Task: estimate the r2SCAN result for MnPd2Pb (Fm-3m) (-1.2% biaxial strain in the (001) plane).
Answer: density 11.43 g/cm³, mean distance to the nearest neighbour 2.820 Å, shortest distance from Pd to its first shell of neighbours 2.820 Å, longest distance from Pd to its first shell of neighbours 2.820 Å and strain normal to the (001) plane 2.350 %